Computed values

tetragonal RuAl₂ [I4/mmm, tetragonal]
functional: PET-OMAD-S (machine-learned potential)
remark: without LO-TO splitting
highest zone-center phonon: 429 cm⁻¹